Calculated properties

Mg2SnSiN4 in I-4 by mBEEF => mean electron mass 0.28 electron masses